Calculated properties

GaAs (F-43m) with B on 1.56% of the Ga sites (3.4×10²⁰ cm⁻³), periodic array of neutral dopants, at the undoped r2SCAN lattice, no spin-orbit coupling; LAK on r2SCAN geometries (remark: not checked against measurements); no. of free carriers per dopant (host conduction or valence band) 0.00
GaAs (F-43m) with Sc on 1.56% of the Ga sites (3.4×10²⁰ cm⁻³), periodic array of neutral dopants, at the undoped r2SCAN lattice, no spin-orbit coupling; LAK on r2SCAN geometries (remark: not checked against measurements); no. of free carriers per dopant (host conduction or valence band) 0.00
AlSb (space group F-43m) doped with 5.4×10²⁰ cm⁻³ Si occupying 3.12% of the Al sublattice, periodic array of neutral dopants, at the undoped r2SCAN+rVV10 lattice, no spin-orbit coupling; HSE06 on r2SCAN geometries (remark: not checked against measurements; one dopant per cell can't show mixed charge states); no. of free carriers per dopant (host conduction or valence band) 0.00
2H-MoSe2 (space group P63/mmc) with Ru replacing 4.17% of the Mo atoms (6.7×10²⁰ cm⁻³), bulk layered crystal, periodic array of neutral dopants, at the undoped r2SCAN+rVV10 lattice, site symmetry mm2, no spin-orbit coupling; TASK on r2SCAN+rVV10 geometries (remark: not checked against measurements; another form is close in energy, and other methods may prefer it; one dopant per cell can't show mixed charge states); no. of free carriers per dopant (host conduction or valence band) 0.00
HfS2 (P-3m1) with 2.08% of the S sites occupied by As (6.2×10²⁰ cm⁻³), bulk layered crystal, periodic array of neutral dopants, at the undoped r2SCAN+rVV10 lattice, no spin-orbit coupling; TASK on r2SCAN+rVV10 geometries (remark: not checked against measurements; one dopant per cell can't show mixed charge states); no. of free carriers per dopant (host conduction or valence band) 0.00
InAs (F-43m) with Sb on 6.25% of the As sites (1.1×10²¹ cm⁻³), periodic array of neutral dopants, at the undoped r2SCAN+rVV10 lattice, no spin-orbit coupling; DFT (r2SCAN) (remark: not checked against measurements); no. of free carriers per dopant (host conduction or valence band) 0.00
HfS2 (P-3m1) with 4.17% of the Hf sites occupied by Nb (6.2×10²⁰ cm⁻³), bulk layered crystal, periodic array of neutral dopants, at the undoped r2SCAN+rVV10 lattice, site symmetry 2/m, no spin-orbit coupling; LAK on r2SCAN+rVV10 geometries (remark: not checked against measurements; another form is close in energy, and other methods may prefer it; one dopant per cell can't show mixed charge states); no. of free carriers per dopant (host conduction or valence band) 0.00
In2O3:Se (Ia-3, 4.17% of O sites, [Se] = 1.9×10²¹ cm⁻³), periodic array of neutral dopants, at the undoped r2SCAN lattice, no spin-orbit coupling; TASK on r2SCAN geometries (remark: not checked against measurements); no. of free carriers per dopant (host conduction or valence band) 0.00
2H-MoS2 (P63/mmc) with Si on 2.08% of the S sites (7.7×10²⁰ cm⁻³), bulk layered crystal, periodic array of neutral dopants, at the undoped r2SCAN+rVV10 lattice, no spin-orbit coupling; TASK on r2SCAN+rVV10 geometries (remark: not checked against measurements; one dopant per cell can't show mixed charge states); no. of free carriers per dopant (host conduction or valence band) 0.00
MgZnO2 (Pmc21) with 6.25% of the Mg sites occupied by Sn (1.3×10²¹ cm⁻³), ordered alloy, periodic array of neutral dopants, at the undoped r2SCAN lattice, no spin-orbit coupling; DFT (r2SCAN) (remark: not checked against measurements; one dopant per cell can't show mixed charge states); no. of free carriers per dopant (host conduction or valence band) 0.00
rutile GeO2 (P42/mnm) with Mo on 2.08% of the Ge sites (7.5×10²⁰ cm⁻³), periodic array of neutral dopants, at the undoped r2SCAN lattice, no spin-orbit coupling; LAK on r2SCAN geometries (remark: not checked against measurements; one dopant per cell can't show mixed charge states); no. of free carriers per dopant (host conduction or valence band) 0.00
β-Ga2O3 (C2/m) with Bi on 8.33% of the Ga sites (3.2×10²¹ cm⁻³), periodic array of neutral dopants, site beside 6 O, at the undoped r2SCAN lattice, no spin-orbit coupling; LAK on r2SCAN geometries (remark: not checked against measurements; one dopant per cell can't show mixed charge states); no. of free carriers per dopant (host conduction or valence band) 0.00
3C-SiC (F-43m) with Ti on 3.12% of the C sites (1.5×10²¹ cm⁻³), periodic array of neutral dopants, at the undoped r2SCAN lattice, site symmetry 3m, no spin-orbit coupling; HSE06 on r2SCAN geometries (remark: not checked against measurements); no. of free carriers per dopant (host conduction or valence band) 0.00; calculated bandgap of the undoped material 2.223 eV; calculated bandgap from the top of the filled bands to the bottom of the empty bands in the doped cell, on the sampled k-mesh 0.541 eV
MgZnO2 (Pmc21) with Ge on 6.25% of the Zn sites (1.3×10²¹ cm⁻³), ordered alloy, periodic array of neutral dopants, at the undoped r2SCAN lattice, site symmetry m, no spin-orbit coupling; TASK on r2SCAN geometries (remark: not checked against measurements; another form is close in energy, and other methods may prefer it; one dopant per cell can't show mixed charge states); no. of free carriers per dopant (host conduction or valence band) 0.00
cubic ZnS (F-43m) doped with Ga on 6.25% of the Zn sites (1.6×10²¹ cm⁻³), periodic array of neutral dopants, at the undoped r2SCAN lattice, no spin-orbit coupling; LAK on r2SCAN geometries (remark: not checked against measurements; one dopant per cell can't show mixed charge states); no. of free carriers per dopant (host conduction or valence band) 0.00
C-doped GaAlAs2 (P-4m2, 3.12% of Ga sites substituted, 3.4×10²⁰ cm⁻³), ordered alloy, periodic array of neutral dopants, at the undoped r2SCAN lattice, no spin-orbit coupling; DFT (r2SCAN) (remark: not checked against measurements; one dopant per cell can't show mixed charge states); no. of free carriers per dopant (host conduction or valence band) 0.00
AlAs (space group F-43m) doped with 6.8×10²⁰ cm⁻³ C occupying 3.12% of the Al sublattice, periodic array of neutral dopants, at the undoped r2SCAN lattice, no spin-orbit coupling; HSE06 on r2SCAN geometries (remark: not checked against measurements; one dopant per cell can't show mixed charge states); no. of free carriers per dopant (host conduction or valence band) 0.00
crystalline silicon (Fd-3m) with 3.9×10²⁰ cm⁻³ of titanium impurities occupying 0.781% of the lattice sites, periodic array of neutral dopants, at the undoped r2SCAN lattice, no spin-orbit coupling; HSE06 on r2SCAN geometries (remark: not checked against measurements); no. of free carriers per dopant (host conduction or valence band) 0.00; calculated bandgap of the undoped material 1.143 eV; calculated bandgap from the top of the filled bands to the bottom of the empty bands in the doped cell, on the sampled k-mesh 1.155 eV
AlSb (space group F-43m) doped with 5.4×10²⁰ cm⁻³ O occupying 3.12% of the Sb sublattice, periodic array of neutral dopants, at the undoped r2SCAN+rVV10 lattice, site symmetry 3m, no spin-orbit coupling; LAK on r2SCAN geometries (remark: not checked against measurements; one dopant per cell can't show mixed charge states); no. of free carriers per dopant (host conduction or valence band) 0.00
InSb (space group F-43m) doped with 4.5×10²⁰ cm⁻³ As occupying 3.12% of the Sb sublattice, periodic array of neutral dopants, at the undoped r2SCAN+rVV10 lattice, no spin-orbit coupling; LAK on r2SCAN geometries (remark: not checked against measurements); no. of free carriers per dopant (host conduction or valence band) 0.00
3C-SiC (F-43m) with O on 6.25% of the Si sites (3.0×10²¹ cm⁻³), periodic array of neutral dopants, at the undoped r2SCAN lattice, site symmetry mm2, no spin-orbit coupling; TASK on r2SCAN geometries (remark: not checked against measurements; one dopant per cell can't show mixed charge states); no. of free carriers per dopant (host conduction or valence band) 0.00
InGaZnO4 (R3m) with Pb on 6.25% of the Ga sites (7.7×10²⁰ cm⁻³), crystal with Ga and Zn in separate layers, periodic array of neutral dopants, at the undoped r2SCAN lattice, no spin-orbit coupling; LAK on r2SCAN geometries (remark: not checked against measurements; one dopant per cell can't show mixed charge states); no. of free carriers per dopant (host conduction or valence band) 0.00
MgZnO2 (Pmc21) with 12.5% of the Zn sites occupied by Sb (2.6×10²¹ cm⁻³), ordered alloy, periodic array of neutral dopants, at the undoped r2SCAN lattice, site symmetry m, no spin-orbit coupling; HSE06 on r2SCAN geometries (remark: not checked against measurements; the host is distorted throughout the cell; another form is close in energy, and other methods may prefer it; one dopant per cell can't show mixed charge states); no. of free carriers per dopant (host conduction or valence band) 0.00
cubic SiC (3C, F-43m) with 6.25% of the carbon atoms replaced by titanium (3.0×10²¹ cm⁻³), periodic array of neutral dopants, at the undoped r2SCAN lattice, site symmetry 3m, no spin-orbit coupling; LAK on r2SCAN geometries (remark: not checked against measurements); no. of free carriers per dopant (host conduction or valence band) 0.00